Calculated properties

PBEsol run on CdHgSTe (R3m, #160), shear strain of +0.75% between the [11̄00] and [0001] directions finished: average nearest-neighbour interatomic distance = 2.602 angstrom, minimum first-shell coordination distance d_min of Te = 2.764 angstrom, distance from Te to its farthest first-shell neighbor = 2.815 angstrom
PBE+D3(BJ) run on Al₃B₅As₈ (Pm, #6) finished: minimum first-shell coordination distance d_min of As = 2.009 angstrom, distance from As to its farthest first-shell neighbor = 2.194 angstrom